First-principles data

| formula | space group | case | theory | μ(Sb) [Bohr magnetons] | Ω_rel [Å^3] | minimum Sb-Si distance [Å] | minimum Sb-Ti distance [Å] |
|---|---|---|---|---|---|---|---|
| Ti5Si3 | P63/mcm | antimony substitutional on titanium, most stable of the symmetry-inequivalent sites | DFT-r2SCAN | 0 | 4.9 | 2.69 | 3.05 |